DFT results

PBEsol ΔSCF on r²SCAN+rVV10 geometries run on clean Ge(100)-p(2×2) with buckled dimers, Hf atom (bonded to 3 N and 5 C, and to Ge of the surface) of intact adsorbed HfCp(NMe2)3, adsorption density 0.78 nm⁻² (remark: not checked against measurements; partly dissociated, with a bond stretched by over 18%; less sure, as electrons probably drifted into a level that the hole pulls down; less sure for a transition metal in a compound) finished: core-level Hf 4f7/2 binding-energy shift (relative to Hf bonded to 3 N and 5 C in gaseous HfCp(NMe2)3) = 0.74 eV
HSE06 ΔSCF on r²SCAN+rVV10 geometries run on amorphous HfO2 with 6.7 F atoms/nm², surface Hf atom (bonded to 5 O, F and H; 3.4 Å below the adsorbate-free surface's top heavy atom) beside intact adsorbed SiHMe3, adsorption density 0.84 nm⁻² (remark: its lab check passed, but had no case like this; one small patch, and a learned potential made the glass; the surface is metastable, as it has a lower form; less sure for a transition metal in a compound) finished: core-level Hf 4f7/2 binding-energy shift (relative to the substrate's own line) = 0.64 eV